- bare a-Al2O3, surface Al atom (bonded to 3 O, and to O of the adsorbate; 0.2 Å below the adsorbate-free surface's top heavy atom) beside intact adsorbed EtOH, areal coverage of 0.90 per square nanometer: PBEsol ΔSCF on r²SCAN+rVV10 geometries (remark: one small patch, and a learned potential made the glass; at best metastable, as a reacted form is lower) core-level Al 2p3/2 binding-energy shift (relative to the substrate's own line) -0.42 eV